When GeMnPd (P-62m, #189) is calculated with r²SCAN, the ΔHf is -0.40 eV per atom.
We ran HSE06 on K2Pt3S8Si2 (C2/m, #12) and found that its computed band gap is 2.79 eV.